* bare ruthenium(0001), dichlorobis(cyclopentadienyl)hafnium adsorbed on a full inhibitor layer of bis(dimethylamino)dimethylsilane (bound by SiMe2(NMe2)2 → SiC6H17N2* + ½ H2; 1.9 per nm²), 1.57 nm² supercell: transition-state theory on r²SCAN+rVV10 (remark: not checked against measurements; with estimated vibrations) molecular desorption activation energy from the local Arrhenius slope at 250 °C 0.54 eV, log₁₀ of the Arrhenius prefactor for desorption of the intact molecule, in s⁻¹, at 250 °C 17.6, common logarithm of k_des in s⁻¹ for the molecularly adsorbed species leaving intact at 150 °C 11.2, common logarithm of k_des in s⁻¹ for the molecularly adsorbed species leaving intact at 250 °C 12.4